{"compound": "SnC2N2Se2", "space_group": "P-1", "system": "at 3 GPa", "method": "MS1", "remark": "doubtful", "mean electron mass [m_e]": 1.01}
{"compound": "TiFePt2", "space_group": "I4/mmm, No. 139", "method": "EAM (force field)", "volume [Å³/atom]": 14.4}